| formula | system | method | remark | result |
|---|---|---|---|---|
| sulfur impurity at the CSL Σ3 (111)[1-10] symmetric tilt boundary in face-centred cubic copper | one impurity atom per 0.66 nm² | r²SCAN | only its sign was checked against measurements | Rice-Wang ΔW_sep per solute, no solute migration to a better surface site after cleavage (< 0 embrittling) -1.54 eV; areal change in separation energy caused by the solute, with no solute rearrangement to other sites on the fracture surface -0.37 J/m2 |
| B at the Σ5 (001) twist grain boundary in bcc Mo | one solute atom per 0.99 nm² | r²SCAN | only its sign was checked against measurements | Δ(2γ_int) per solute atom in the Rice-Wang model, solute at its most stable site on either fracture surface (negative = embrittling) 0.35 eV; segregation-induced change in ideal work of fracture per unit area, solute at its most stable site on either fracture surface 0.06 J/m2 |